{"formula": "infinite-layer SrCuO2", "sg": "P4/mmm", "case": "Cr substituting for Cu, 1 in 8", "xc": "DFT-r2SCAN", "density of states N(E) averaged over approximately EF ± 0.4 eV [states/eV per atom]": 0.139, "spin polarization around the Fermi energy [%]": 33.14, "total magnetic moment per cell [μ_B]": 4.495, "largest local spin magnetic moment μ_spin [μ_B]": 2.845}
{"formula": "Mg2Pt9Ag", "sg": "P4/mmm, #123", "case": "zinc incorporated on the magnesium sublattice (Zn_Mg), sublattice concentration 1/4", "xc": "SOGGA11", "substitution energy E_sub [eV]": 1.12}